r²SCAN predicts that an O atom (bonded to 4 In; 2.75 Å from the defect) at interstitial H (charge +1; as a hydroxyl; nearest metals In at 2.5 Å, In at 2.6 Å, In at 2.7 Å, In at 2.8 Å and Zn at 2.9 Å) in indium zinc oxide (amorphous, 5 In per 1 Zn) (remark: such values missed their lab check; a learned potential made the glass) has a ¹⁷O quadrupole coupling C_Q (eQV_zz/h) of 2.78 MHz and an asymmetry parameter η of the electric field gradient tensor of 0.88. vdW-DF2 predicts that Me2NH/Au(111) (clean surface) (coverage 0.86 × 10¹⁴ cm⁻², molecular state) (remark: the same calculation in r2SCAN+rVV10 missed its lab check; the real surface's reconstruction is left out) has an adsorption energy E_ads (negative = exothermic) of -0.73 eV.